Calculated properties

Compound; Space group; Case; Method; Result
ordered GaTe0.5S0.5; Cm; Hg_{Ga} center (site 1 of 6), 1 in 18; HSE06+D3(BJ); substitutional energy 1.7 eV
Hg5Se4Te4Zn3; P1; -; PET-OMAD-S (machine-learned potential); atomic volume 29 Å3/atom